Simulation summary

At the TM level, a neutral Co monovacancy (4-fold site) in orthorhombic Co2NiSi2Ti in Pmn21 (supercell size: 24 atoms, reference: pure elements) (remark: doubtful: it includes the strain energy of another functional's geometry) shows a formation energy of 1.56 eV.
At the PET-OMAD-S (machine-learned potential) level, a neutral Se monovacancy in monoclinic CsHgLiSe2 in C2/m (supercell size: 30 atoms, reference: pure elements) shows a formation energy of 1.37 eV.
According to HSE, a neutral Sn monovacancy (site 2 of 2) in orthorhombic Pb3S4SeSn2 in Imm2 (supercell size: 30 atoms, reference: pure elements) has a formation energy of 1.00 eV.
At the GGA-PBEsol level, a neutral Ir vacancy (site 1 of 3) in Sc3Ir2Co in P-3m1 (36-atom cell, from the pure elements) shows a formation energy of 2.44 eV.
According to HSE, a neutral N vacancy (site 5 of 7) in In4Ga3N7 in R3m (42-atom cell, from the pure elements) (remark: doubtful: it includes the strain energy of another functional's geometry) has a formation energy of 1.60 eV.
According to optPBE-vdW, a neutral Al monovacancy in orthorhombic Al2S4Sr in Cccm (supercell size: 28 atoms, reference: pure elements) (remark: doubtful) has a formation energy of 5.53 eV.
According to rev-vdW-DF2, a neutral S interstitial in BaZnOS in Pca21 (32-atom cell, from the pure elements) (remark: doubtful: it includes the strain energy of another functional's geometry) has a formation energy of 0.75 eV.
At the SevenNet-l3i5 (machine-learned potential) level, a neutral O monovacancy (2-fold site) in triclinic AuMgO6Se2 in P-1 (supercell size: 30 atoms, reference: pure elements) shows a formation energy of 1.29 eV.
At the r²SCAN level, neutral antisite Hf on the Ni sublattice in cubic HfNiRhSn in F-43m (supercell size: 32 atoms, reference: pure elements) shows a formation energy of 1.15 eV.
According to GGA-PBEsol, neutral antisite Te on the Sn sublattice (next to 6 Se) in rhombohedral AgSe3Sn2Te in R-3m (supercell size: 28 atoms, reference: pure elements) has a formation energy of 1.23 eV.
According to r²SCAN, a neutral Pd monovacancy (site 2 of 4) in tetragonal Pd9Ta2V in P4/mmm (supercell size: 24 atoms, reference: pure elements) (remark: not the ground state) has a formation energy of 2.37 eV.
At the MACE-MPA-0 (machine-learned potential) level, a neutral N interstitial in tetragonal AuPt9Rh2 in P4/mmm (supercell size: 24 atoms, reference: pure elements) shows a formation energy of 1.86 eV.
At the r²SCAN level, a neutral Cu monovacancy (4-fold site) in tetragonal AlCu3Ga4La2 in P-4m2 (supercell size: 30 atoms, reference: pure elements) shows a formation energy of 1.16 eV.
According to r2SCAN+D3(BJ), a neutral Te vacancy (site 2 of 2) in Ba4SeTe3 in Cmmm (32-atom cell, from the pure elements) (remark: doubtful) has a formation energy of 4.58 eV.
According to OFR2, a neutral Pd monovacancy in rhombohedral CuNi2PdSc4 in R-3m (supercell size: 32 atoms, reference: pure elements) (remark: doubtful: it includes the strain energy of another functional's geometry) has a formation energy of 2.22 eV.
At the r2SCAN+rVV10 level, neutral antisite Co on the Sb sublattice in orthorhombic CoInNiSb in Pmma (supercell size: 32 atoms, reference: pure elements) (remark: doubtful: it includes the strain energy of another functional's geometry) shows a formation energy of 2.48 eV.
At the DFT-LDA level, a neutral Cu monovacancy in cubic Cu2ZnZr in Fm-3m (supercell size: 32 atoms, reference: pure elements) (remark: doubtful: it includes the strain energy of another functional's geometry) shows a formation energy of 1.11 eV.
According to BEEF-vdW, a neutral Rb monovacancy in tetragonal Cl5NbRb2Se in I4mm (supercell size: 36 atoms, reference: pure elements) (remark: doubtful: it includes the strain energy of another functional's geometry) has a formation energy of 4.56 eV.
According to HSE, a neutral Sn monovacancy in hexagonal Rh3Sn2Y in P6mm (supercell size: 36 atoms, reference: pure elements) (remark: doubtful: it includes the strain energy of another functional's geometry) has a formation energy of 3.92 eV.
At the PET-MAD-S 1.6 (machine-learned potential) level, a neutral Hf monovacancy (3-fold site) in AlC2Hf3 MAX phase (supercell size: 36 atoms, reference: pure elements) shows a formation energy of 5.00 eV.
At the r²SCAN level, a neutral Mg monovacancy in cubic MgNiPdSc in F-43m (supercell size: 32 atoms, reference: pure elements) shows a formation energy of 2.29 eV.
According to PET-OMat-S (machine-learned potential), a neutral H interstitial in monoclinic InSr6Zn in C2/m (supercell size: 32 atoms, reference: pure elements) has a formation energy of -0.69 eV.
According to r²SCAN, a neutral La monovacancy in tetragonal Ge4La2Pd3Ru in P-4m2 (supercell size: 30 atoms, reference: pure elements) has a formation energy of 4.42 eV.
According to HSE, a neutral Mg monovacancy (next to 4 Te) in monoclinic ordered Mg0.5Zn0.5S0.25Te0.75 in Pm (supercell size: 32 atoms, reference: pure elements) (remark: doubtful: it includes the strain energy of another functional's geometry) has a formation energy of 4.01 eV.